Q: What does PBEsol give for Co randomly substituted for Si in CoSi₂ in Fm3̄m, no. 225 (2.9 per 100 lattice sites, i.e. 4% of the Si sublattice, ferromagnetic initialization)?
A: The density of states at the Fermi level is 0.40 states/(eV atom).

Task: estimate the PBEsol on HSE06 geometries result for the mean line of the regular Si atoms inside the amorphous SiO2 in a stack of SiO2 on diamond(111) (remark: one small model of the interface; the frozen core made Si's shifts 12% too large in test molecules).
Answer: standard deviation of the site-resolved initial-state Si 2p XPS shifts 0.12 eV

Q: What does r2SCAN ΔSCF give for a Mo atom (bonded to 1 O at 2.23 Å, 9 Mo at 2.65 to 3.32 Å and 1 Al at 2.71 Å; bonded to the added Al; in the electrode's outer plane) at Al on Mo's site (in the electrode's outer plane) in a stack of monoclinic HfO2(010) between Mo(110) electrodes (remark: atoms' shifts narrowly missed their lab check; one small model of the interface)?
A: The Mo 3d CLS vs. the same atom with the defect absent is -0.16 eV.

Q: What does LC-ωPBE-D3(BJ)/SMD//B3LYP-D4 with no outer waters give for the aqueous conversion of [NbO(H3SiO4)2(OH)(H2O)2] (distorted octahedral, singlet, ligand bound by 2 O, protonated at O ×6) to [NbO(H3SiO4)2(OH)(H2O)] (square pyramidal, singlet, ligand bound by 2 O, protonated at O ×6) (balanced by liquid water; ligand, in any protonation state: silicate) (remark: not checked against measurements)?
A: The standard Gibbs energy change at 25 °C is 3.3 kJ/mol.

Task: estimate the r2SCAN-D4//ωB97X-D3(BJ) result for gaseous Ni(OH)(hfac)⁻ (doublet, anion of: (hexafluoroacetylacetonato)(hydroxo)nickel).
Answer: electronic energy of the quartet relative to the doublet 0.15 eV

Task: estimate the binary-encounter-Bethe (BEB) theory on G0W0 levels//ωB97X-D3(BJ) result for gaseous SiMe2(OEt) (name: ethoxodimethylsilicon) (remark: not checked against measurements).
Answer: total electron-impact ionization cross section at 8 eV 0.0813 Å², total electron-impact ionization cross section at 10 eV 0.399 Å², total electron-impact ionization cross section at 12 eV 0.895 Å², total electron-impact ionization cross section at 15 eV 2.46 Å², total electron-impact ionization cross section at 20 eV 6.45 Å² and total electron-impact ionization cross section at 30 eV 12.2 Å²

Q: What does ωB97M-V//r2SCAN+rVV10 give for SiMe3(NMe2) adsorbed on fluorinated MgO(111), with 13.1 bridging F per nm² (coverage 1.09 per nm², intact) (remark: not checked against measurements)?
A: The ΔE_ads (negative means binding) is -0.47 eV.

Q: What does rev-vdW-DF2 give for the band of the antisymmetric N-C stretch of CH3 bonded to N (mixed with the rock of CH3 bonded to N; the lower in wavenumber of 2 such; one mode per cell) at the reacting site after the step O-H* + HfCp(NMe2)3 → O-Hf(NMe2)3* + CpH on α-cristobalite SiO₂(101) surface with 4.9 single silanol groups per nm² (simulation cell of 1.6 nm²) (remark: the product may have lower forms)?
A: The d_avg of the bonds involved in the stretching mode is 1.472 angstrom.

Task: estimate the rev-vdW-DF2//r2SCAN+rVV10 result for the ligand transfer F* + AlCl(CH3)2 → Cl* + AlF(CH3)2, which hands Cl to a top In atom (originally bonded to 6 F; already with 2 Cl in place of as many F) on (011̄2) InF₃ surface (cell area 1.17 nm²) (remark: r2SCAN+rVV10 missed its lab check on barriers; no saddle was found; the ligand ends on another atom).
Answer: E_a from the adsorbed state 1.73 eV

Q: What does r²SCAN give for interstitial P in body-centered tetragonal NbO₂ in I4₁/a, no. 88 (remark: this charge state isn't settled)?
A: The d_min(P–O), q = +7 is 1.64 angstrom and the d_min(P–O), q = +5 is 1.66 angstrom.

Task: estimate the r2SCAN+rVV10 result for the band of the up-and-down vibration of H bonded to three Mo (mixed with the in-plane vibration of H bonded to three Mo; one mode per cell) at the reacting site after the step NH2* → NH* + H* (earlier: NH2 is adsorbed alone) on adsorbate-free Mo(110) (simulation cell of 1.1 nm²) (remark: not checked against measurements; the product may have lower forms).
Answer: surface-normal component of the infrared intensity per cell 0.9 km/mol

Task: estimate the RPBE result for Ta(110)-supported Mn4 cluster (lowest-lying isomer found, unreacted with the support) (remark: the same calculation in r2SCAN+rVV10 missed its lab check).
Answer: per-atom dissociation energy of the supported cluster into isolated adatoms 0.09 eV, energy to remove one atom from the cluster as an isolated adatom 0.13 eV, E_b/n relative to isolated gas-phase atoms (positive = bound) 3.10 eV and splitting energy into 2-atom + 2-atom adsorbed clusters 0.26 eV

Task: estimate the r2SCAN on r2SCAN+rVV10 geometries result for a surface Ga atom (bonded to H and 3 O; level with the adsorbate-free surface's top heavy atom) beside reacted trisilylamine (split into H8NSi3 (on Ga and O) and H (on Ga)) on bare (010) face of beta-Ga₂O₃ (surface concentration Γ = 0.73 nm⁻²) (remark: the surface is metastable, as it has a lower form; other products may be lower).
Answer: net Bader charge of the gallium atom in the ground state 1.64 e and Bader charge of Ga with the core hole (hole charge included) 2.01 e

Task: estimate the rev-vdW-DF2 result for the reaction CF4* → CF3* + F* on Co(0001).
Answer: length of the breaking C-F bond in the transition state 2.03 angstrom, ν_imag of the transition state (magnitude, slab frozen) 255 1/cm, net Bader charge of the adsorbate at the transition state -0.47 e and zero-point vibrational energy correction to the forward reaction barrier -0.09 eV

Q: What does B3LYP-D4/C-PCM with 12 explicit outer waters give for aqueous [Ru(C3H4N2)2(OH)(H2O)3]²⁺ (octahedral, doublet, ligand bound by 2 ring N, protonated at ring N ×2; ligand, in any protonation state: pyrazole)?
A: The d_av(Ru–N_ring) is 2.032 angstrom, the average ruthenium–hydroxide bond distance is 1.972 angstrom, the mean ruthenium–oxygen distance for inner-sphere water ligands is 2.107 angstrom, the n_HB donated to outer-shell waters is 6 and the number of HOH···solute hydrogen bonds from the outer waters is 3.

Q: What does HSE06 on r2SCAN+rVV10 geometries give for polar o-Hf₀.₅Zr₀.₅O₂ co-doped on the cation sublattice with La (6.25%) and W (3.12%) (no applied stress, Zr₁₅Hf₁₄La₂WO₆₄ quasirandom supercell (one configuration), homogeneous reversal via polar-spacer layer interchange)?
A: The theoretical energy gap (at the transition state) is 4.21 eV.

Q: What does ωB97X-D3(BJ) give for the gas-phase protonolysis TS for Ni(CH₂CHCH₂)₂ + CH₃CH₂OH → Ni(CH₂CHCH₂)(CH₃CH₂O) + CH₃CHCH₂ (singlet PES)?
A: The imaginary frequency magnitude is 1270 1/cm and the Hirshfeld group charge Q of the atoms originating from the first reactant is 0.04 e.

Task: estimate the HSE06 result for interstitial C in Al7BN8 in Cm (an ordered alloy) (remark: a lower state may be missing; a charge may not be stable; this method missed its lab check on levels).
Answer: ZPL energy for electron capture by the +2 charge state 2.60 eV, reorganisation energy λ for electron capture by a centre of charge +2 1.09 eV, average phonon energy for electron capture in charge state +2 143 meV, lower bound on the Huang–Rhys factor S for electron capture in charge state +2 7.6, classical barrier for nonradiative electron capture in the +2 charge state 0.53 eV and vertical emission energy for radiative electron capture by the +2 state 1.52 eV

Q: What does HSE06 give for an added F atom (bonded to 1 C at 1.43 Å; 0.5 Å into the amorphous SiO2 from the interface at the C face (000-1) of 4H-SiC) at a C dangling bond (backed by three Si) with added F (charge 0; 0.2 Å into the 4H-SiC from the interface at the C face (000-1) of 4H-SiC) in a stack of N-incorporated SiO₂ on the polar surfaces of 4H-SiC (remark: one small model of the interface)?
A: The q_F (IAO, ground state) is -0.31 e.

Task: estimate the HISS result for an H interstitial near the interface of pseudomorphic In₀.₅Ga₀.₅P with GaAs(001) (depth 7.1 Å in GaAs from interface 1, 1 As + 1 Ga neighbours for q = +1, 1 Ga for q = -1) (remark: one site in one model; the same calculation in HSE06 missed its lab check).
Answer: defect transition level (+1/-1) above E_V of GaAs 1.03 eV

Q: What does RPBE on rescaled r2SCAN geometries give for a freestanding 1.34 nm (0001) film of Re in P6₃/mmc, no. 194 (thickness of 6 atomic planes)?
A: The density of states at the Fermi level is 0.702 states/(eV atom).

Task: estimate the TASK on r2SCAN+rVV10 geometries result for FE Hf₀.₅Zr₀.₅O₂(111) (Pca2_1) between (111)-oriented iridium plates with no voltage across them (6 cation planes thick, ordered alloy, fcc Ir strained to fit the film, abrupt single-domain model, polarization counted from cubic fluorite, with 1/2 O added and 1/2 H added for each outermost cation at its top interface, at the bottom electrode) (remark: the same calculation in r2SCAN+rVV10 missed its lab check; includes any change in the interface's bonding).
Answer: n-type Schottky barrier for P away from the electrode relative to P toward it -0.08 eV

Task: estimate the r2SCAN+rVV10 on rev-vdW-DF2 geometries result for an ordered monolayer of the silanetriol C7H10O3Si (O-H* + R-Si(OH)3 → O-Si(OH)2R* + H2O, R = benzyl) on 4H-SiC(0001) slab whose top Si atoms each carry one OH (remark: this kind of calculation missed its lab check; on the hexagonally stacked one of this polytype's two terraces; the silanes aren't cross-linked).
Answer: packing density with the lowest energy per molecule among 3.49, 4.07 and 4.88 3.49 molecules/nm²

Q: What does PBEsol on HSE06 geometries give for substitutional Ni on the Al site in corundum (Al₂O₃) (charge -2, spin 1/2, about C1 symmetry, nucleus: Al with 6 O at 1.81 to 2.07 Å, 2.76 Å from the atom with the most spin) (remark: the sign means little, as η is near 1)?
A: The quadrupole coupling constant C_Q(²⁷Al) is 2.77 MHz.

Task: estimate the PBEsol result for the vacancy-N pair (V_Al–Nᵢ) in Pd₂Al₃ in P3̄m1, no. 164 (vacancy at the 1a Wyckoff position of Al) (remark: not checked against measurements; a lower pair with a displaced host atom isn't counted; only metastable, as the same atoms are lower as a pair).
Answer: formation energy above that of the most favorable N site, at the Pd-rich extreme where the formation energy of a native defect falls to zero 2.29 eV, formation energy above that of the most favorable N site, at the Al-rich extreme where the formation energy of a native defect falls to zero 3.46 eV and E_f − E_f,min for N sites at mid-range chemical potentials 2.71 eV

Task: estimate the r2SCAN+rVV10//rev-vdW-DF2 result for H₂* → 2 H* on Si-terminated TaSi₂(101̄2) at 9.2 Cl nm⁻² precoverage (A = 1.53 nm²) (remark: the same calculation in rev-vdW-DF2 missed its lab check on clean surfaces' barriers; the surface itself rearranges; the layer rearranges into a lower form than its reference; the layer has a lower arrangement that the search missed; counts from the reactant's rearranged layer; the top may be too high, as its layer is in a higher form than the reactant's; may include a further rebuilding of the surface; the layer is metastable; getting through the layer probably has a higher barrier).
Answer: E_a from the adsorbed reactant 0.31 eV

Task: estimate the HSE06 on r2SCAN geometries result for an O atom (bonded to 1 In and 2 Ga; 3.55 Å from the defect) at interstitial H (charge +1; as a hydroxyl; nearest metals Ga at 2.2 Å, Ga at 2.4 Å, Zn at 2.5 Å, In at 3.0 Å and In at 3.0 Å) in non-crystalline In–Ga–Zn oxide with [In]:[Ga]:[Zn] = 3:2:1 (remark: such values missed their lab check; a learned potential made the glass).
Answer: ¹⁷O quadrupolar coupling constant C_Q 6.05 MHz

Task: estimate the LAK on r2SCAN geometries result for Zn₂SnO₄ (P₄₁₂₂) with 12.5% In substitution for Zn (3.1×10²¹ cm⁻³) (charge-neutral periodic doping, site bonded to 4 oxygen atoms, cell fixed to the undoped r2SCAN lattice, dopant site symmetry 2, no spin-orbit interaction) (remark: not checked against measurements; another form is close in energy, and other methods may prefer it).
Answer: n/N_D 1

Q: What does HSE06 give for B on Si's site with added H near the interface of SiO2 on Si(001) (model 3) (3.5 Å into the Si from interface 1) (remark: one site in one model)?
A: The net spin magnetic moment in charge state -1 is 1 μB and the largest Hirshfeld-projected spin on any one atom, an Si atom, charge state -1 is 0.47 μB.

Q: What does HSE06 ΔSCF on r2SCAN geometries give for an In atom (neighbours O at 2.09, 2.10, 2.13, 2.14, 2.26 and 2.28 Å; nearest metal Ga at 2.99 Å) in amorphous In-Ga-O with In:Ga = 1:1 (quenched sample no. 5, free of defects) (remark: not checked against measurements; a learned potential made the glass)?
A: The In 3d core-level binding energy shift relative to the In average in the defect-free film is -0.75 eV.

Q: What does PBEsol ΔSCF on r2SCAN+rVV10 geometries give for an N atom (in C2H6N; bonded to 2 C, and to Ga of the surface) of reacted SiH(NMe2)3 (split into C4H13N2Si (on Ga and N) and C2H6N (on Ga)) on bare GaN (101̄0) substrate (surface concentration Γ = 1.01 nm⁻²) (remark: its lab check passed, but had no case like this; other products may be lower)?
A: The E_B(N 1s) (adsorbate-free surface E_vac = 0, calibrated to one experimental line) is 402.80 eV and the ΔBE(N 1s) vs. the substrate peak is 0.72 eV.

Task: estimate the HSE06 result for an N dangling bond (backed by three Ga) with added Cl near the interface of Si3N4 on the polar faces of Al0.25Ga0.75N (1.0 Å into the Al0.25Ga0.75N from interface 2, the N face, (000-1), of Al0.25Ga0.75N against Si3N4) (remark: one site in one model; the passivant doesn't stay bonded at the defect; the defect moves or rebonds away from this site; this method missed its lab check).
Answer: 14N isotropic hyperfine interaction at the main spin-bearing atom, charge state -1 51.2 MHz